First-principles data

DFT (PBEsol) predicts that the Hf2Fe3Sn (10-10) surface [P63/mmc] (8.8 Å film) has a specific surface energy of 2.66 J/m2.
HSE06 hybrid DFT gives the (11-20) surface of B4PAsSb2 [R3m] (7.0 Å film) (remark: doubtful: it includes the strain energy of another functional's geometry) a specific surface energy of 1.28 J/m2.
r2SCAN meta-GGA gives the Na2TlNbO4 (100) surface [I-42m] (8.8 Å film) an ionization potential of 6.34 eV.
SevenNet-l3i5 (machine-learned potential) gives Mn substituting for Ir in IrCoPt [I4mm] (1 in 18) a ΔE_sub of -0.41 eV.
PET-MAD-S 1.6 (machine-learned potential) gives Ag_Pt in L12 Pt3In (1 in 24) a ΔE_sub of 0.53 eV.
rVV10+U gives Ce_W in scheelite-type barium tungstate [I41/a] (1 in 4) a total magnetic moment per cell of 2.001 μB and a largest on-site spin moment of 0.361 μB.
MACE-MPA-0 (machine-learned potential) gives Fe4Ru8MgInGa2 [I4/mmm] a formation enthalpy of -0.01 eV/atom.
r2SCAN meta-GGA gives a neutral Ca vacancy in Ca3Ir4Ge4 [I-43m] (33-atom cell) a mean density of states in a window of roughly ±0.4 eV centred on E_F of 0.423 states/eV per atom.
DFT (PBEsol) gives Cu substituting for Cr (site 1 of 2) in Cr3C2 [Cmcm] (1 in 18) a ΔE_sub of 2.24 eV.
HISS gives Au_Ni in HfPdNiAl [P63mc] (1 in 8) a mean density of states in a window of roughly ±0.4 eV centred on E_F of 0.353 states/eV per atom.
r2SCAN meta-GGA predicts that the Mg2Au3Ag3 (100) surface [Immm] (9.6 Å film) has a mean distance to the closest neighbouring atom of 2.767 Å, a slab thickness d between the centres of the outermost atoms of 7.574 Å and a minimum distance between any two atoms of 2.687 Å.
vdW-DF-C09 gives AlInB4SbAs5 [Cm] (remark: doubtful: it includes the strain energy of another functional's geometry) a ΔH_mix relative to Al2B4SbAs5 (Cm) and In2B4SbAs5 (Cm) of 30.21 meV atom⁻¹.